Calculated properties

DFT-r2SCAN run on Nb3Rh7 in Cmmm, (111) surface finished: workfunction = 4.1 eV
DFT-r2SCAN run on Sr3Zn2As4 in C2/m, (11-2) surface finished: workfunction = 3.9 eV
DFT-r2SCAN run on LiNb2O5 in Cmcm, (110) surface finished: workfunction = 3.0 eV
DFT-r2SCAN run on Y2Ag3 in I4/mmm, (112) surface finished: workfunction = 3.2 eV
DFT-r2SCAN run on tetragonal GaNi6Ti(112) surface in P4/mmm, no. 123 finished: workfunction = 4.9 eV
DFT-r2SCAN run on orthorhombic CuCo2Ge2(011) surface in Pmma, no. 51 finished: workfunction = 4.8 eV
DFT-r2SCAN run on La2Cu2Al in C2/c, (021) surface finished: workfunction = 3.1 eV
DFT-r2SCAN run on BiIrO4 in C2/c, (111) surface finished: workfunction = 6.0 eV
r2SCAN+rVV10 run on tetragonal Sn2Sc2Sr2O(001) surface in I4/mmm, no. 139 finished: workfunction = 2.5 eV
r2SCAN+rVV10 run on cubic PdAsSe(100) surface in P213, no. 198 finished: workfunction = 5.1 eV
DFT-r2SCAN run on HfMoTc2 in Fm-3m, (331) surface finished: workfunction = 4.2 eV
DFT-r2SCAN run on monoclinic Ti2Sc3N4(001) surface in C2/m, no. 12 finished: workfunction = 3.8 eV
DFT-r2SCAN run on tetragonal RuNb8(101) surface in I4/mmm, no. 139 finished: workfunction = 3.6 eV
DFT-r2SCAN run on cubic Cd2Pd6H(110) surface in Fm-3m, no. 225 finished: workfunction = 4.6 eV
r2SCAN+rVV10 run on orthorhombic Hg2PmTe(151) surface in Cmcm, no. 63 finished: workfunction = 3.3 eV
DFT-r2SCAN run on Li2AgGa2 in R-3m, (01-12) surface finished: workfunction = 3.3 eV
DFT-r2SCAN run on tetragonal Ga6PdBa(111) surface in P4/mmm, no. 123 finished: workfunction = 3.7 eV
DFT-r2SCAN run on orthorhombic NiFe3(113) surface in Cmmm, no. 65 finished: workfunction = 4.6 eV
DFT-r2SCAN run on hexagonal InSc2N(10-10) surface in P63/mmc, no. 194 finished: workfunction = 3.5 eV
DFT-r2SCAN run on hexagonal BeNi3Sc2(10-11) surface in P63/mmc, no. 194, without spin polarization finished: workfunction = 3.3 eV
DFT-r2SCAN run on Heusler SnMnCo2(311) surface finished: workfunction = 4.2 eV
r2SCAN+rVV10 run on La3Mg7In4 in Immm, (012) surface finished: workfunction = 3.5 eV
DFT-r2SCAN run on orthorhombic La2GeAs(101) surface in Cmcm, no. 63 finished: workfunction = 3.1 eV
DFT-r2SCAN run on orthorhombic Cu6Th5(131) surface in Cmmm, no. 65 finished: workfunction = 3.4 eV
DFT-r2SCAN run on monoclinic TcSc5(001) surface in C2/m, no. 12 finished: workfunction = 3.1 eV
DFT-r2SCAN run on tetragonal HfSiAs(001) surface in P4/nmm, no. 129 finished: workfunction = 5.1 eV
r2SCAN+rVV10 run on CrB-type PdZr(111) surface finished: workfunction = 4.0 eV
DFT-r2SCAN run on infinite-layer NiNdO2(101) surface finished: workfunction = 3.5 eV
DFT-r2SCAN run on orthorhombic MoTa(010) surface in Cmmm, no. 65 finished: workfunction = 4.8 eV
DFT-r2SCAN run on hexagonal Fe3Zr2Si(21-30) surface in P63/mmc, no. 194 finished: workfunction = 3.9 eV
DFT-r2SCAN run on Sc4Pt3Al16 in P4/mmm, (111) surface finished: workfunction = 4.1 eV
DFT-r2SCAN run on hcp silver(10-11) surface in P63/mmc, no. 194 finished: workfunction = 4.2 eV [experiment: Ag (Fm-3m): work function = 4.6 eV (electrode layer, UPS)]